Computed values

We ran HSE06 on SnLiCl3 (space group Pm, no. 6) and found that its volume is 29.2 Å³/atom. We ran SevenNet-l3i5 (machine-learned potential) on NiCo3Fe3 (space group I4mm, no. 107) (remark: doubtful: it relaxed to a cell whose proportions differ from the given one's by over 8%) and found that its formation energy is -0.04 eV/atom.